Simulation summary

transition-state theory on HSE06-D3(BJ)//r2SCAN+rVV10 run on bare Si(100), with buckled dimers (p(2×2)), etch step CH3Cl(g) → CH3 (on 1 Si) + Cl (on 1 Si) (CH3Cl breaking its C-Cl bond), 1.18 nm² cell (remark: not checked against measurements) finished: log10 of the reaction rate per free site (s⁻¹) from the gas at 1 Torr and 600 °C = 4.6, lg(k/s⁻¹) at 25 °C, reactant already adsorbed = 8.9, lg(k/s⁻¹) at 250 °C, reactant already adsorbed = 10.5, lg(k/s⁻¹) at 600 °C, reactant already adsorbed = 11.4